Simulation summary

[DFT (r2SCAN)] Ti₃Co₂Al₃ (space group P6̄2m), neutral Ti-on-Al antisite, supercell of 24 atoms: density of states within about 0.4 eV of the Fermi level = 0.711 states/eV per atom